Simulation summary

tetragonal PtRu(110) surface (space group P4/nmm, no. 129), film 3.8 angstroms in thickness by PBEsol → work function 5.48 eV